First-principles data

PBEsol run on tungsten diffusing through bulk rhodium (remark: the same calculation in r2SCAN missed its lab check) finished: migration barrier of the pair of substitutional W and a vacancy on Rh sites = 2.48 eV